Simulation summary

r²SCAN run on Ba2Mn2S5 (C2/m) finished: shear modulus = 25.6 GPa, modulus of elasticity in tension = 65.3 GPa, transverse contraction ratio = 0.27, mass density = 4.12 g/cc, K = 47.4 GPa, elastic anisotropy index Aᵁ = 0.34
r²SCAN run on TaPd5Cu2 (I4/mmm) finished: formation enthalpy = -0.32 eV per atom